First-principles data

| Formula | Symmetry | Theory | Mean separation ⟨d⟩ between potassium and its 13 closest neighbors [Å] | Mean separation ⟨d⟩ between sodium and its 13 closest neighbors [Å] |
|---|---|---|---|---|
| KNaAg4S3 | Cm, no. 8 | r²SCAN | 3.409 | 3.382 |